| formula | theory | remark | 0 K thermochemical threshold energy [eV] |
|---|---|---|---|
| the gas-phase ion-pair formation e⁻ + PtOBr → PtO⁺ + Br⁻ + e⁻ | PBE0-D3(BJ)//ωB97X-D3(BJ) | not checked against measurements; a ground state's spin is unsure | 9.42 |